DFT results

Formula	Symmetry	Theory	Incompressibility [GPa]
Ti2Co2AlSi	P21/m	r2SCAN	140
Al2Si2Se7	C2	r2SCAN	28
orthorhombic PtSnTe	No. 29	r2SCAN+rVV10	112
tetragonal LaThCN	No. 129	r2SCAN	129
KH2S3	P-1	r2SCAN	9
rhombohedral CaZr12C8O8	No. 166	r2SCAN	116
monoclinic Pb2AcBr2F5	No. 12	r2SCAN	37
PdO2	P63mc	r2SCAN	63
trigonal InSi18As6	No. 162	r2SCAN	37
cubic Ni12Zn4N3	No. 229	r2SCAN	210
orthorhombic NiTe3	No. 58	r2SCAN+rVV10	45
Ag3Nb4S8	P63mc	r2SCAN	88
trigonal KTi3N4	No. 156	r2SCAN	179
tetragonal K2PbHgS4	No. 121	r2SCAN+rVV10	28
tetragonal ZnIn2SnN4	No. 121	r2SCAN+rVV10	148
Lu6Y4Te15	C2/m	r2SCAN+D4	35
orthorhombic (CO2)(SO2F2)	No. 35	r2SCAN+rVV10	11
CdAl	P-3m1	r2SCAN+rVV10	67
tetragonal LiSc2I2Br	No. 139	r2SCAN+rVV10	30
RaHfN2	Pna21	r2SCAN	83
orthorhombic CaEr2S4	No. 62	r2SCAN	70
orthorhombic TaCoGe	No. 62	r2SCAN	233
tetragonal CsRh4Pd6Zn4As4	No. 123	r2SCAN+rVV10	97
CuAl2VN4	I-42m	r2SCAN	202